ωB97M-V/SMD//B3LYP-D4 with no outer waters predicts that the aqueous species Co(C₃H₄N₂)₂(OH)(H₂O)₃⁺ (octahedral, quartet, ligand bound by 2 ring N, protonated at ring N ×2; ligand, in any protonation state: pyrazole) has an IAO charge on Co of 1.37 e, a mean intrinsic atomic orbital charge per pyrazole ligand of 0.08 e, a mean q_IAO per H₂O ligand of 0.07 e, an IAO charge on the hydroxide ligand of -0.76 e, a most positive IAO partial charge among the hydrogen atoms of 0.429 e and a Co spin population of 2.77.